PBEsol ΔSCF on r2SCAN+rVV10 geometries predicts that a surface Cu atom (bonded to 2 O, and to Cl of the adsorbate; 0.5 Å below the adsorbate-free surface's top heavy atom) beside reacted Si2Cl6 (split into Cl4Si2 (on Cu and O) and 2 × Cl (on Cu)) on pristine Cu2O (111) facet (at a coverage of 0.81/nm²) (remark: its lab check passed, but had no case like this; another termination may be more stable; the surface is metastable, as it has a lower form; other products may be lower; less sure, as electrons probably drifted into a level that the hole pulls down; less sure for a transition metal in a compound) has a Cu 2p3/2 core-level shift with respect to the substrate line of -0.42 eV.